First-principles data

1. Mo2IrRh (P4/mmm), +0.8% biaxial strain in the (001) plane: HSE06 average DOS within approximately ±0.2 eV of the Fermi level 0.393 states/eV per atom, Fermi-surface average of v_F 8.745 10⁵ m/s, total energy per atom referenced to zero strain 3.648 meV/atom, mean in-plane stress σ_∥ (positive = tensile) 4.890 GPa